Computed values

When a Ca–F defect pair (Ca<sub>Ga</sub>–F<sub>N</sub>) in wurtzite GaN (most stable geometry for each charge state) is calculated with hybrid DFT (HSE06) (remark: not checked against measurements), the Fermi level above E<sub>V</sub> at which the stable charge state changes between +1 and -1, for a hydrostatic volume change of -1.5% is 3.137 eV, the defect level E(+1/-1) − E<sub>v</sub>, (001) biaxial strain of -2% is 2.930 eV, the Fermi level above E<sub>V</sub> at which the stable charge state changes between +1 and -1, for the lowest-energy defect orientation at -1% strain under uniaxial stress along [100] is 3.046 eV and the Fermi level above E<sub>V</sub> at which the stable charge state changes between +1 and -1, for the lowest-energy defect orientation at +1% strain under uniaxial stress along [100] is 3.108 eV.